DFT results

With r2SCAN, we obtain for the (110) facet of HfCu2 (space group No. 139) a WF of 4.3 eV.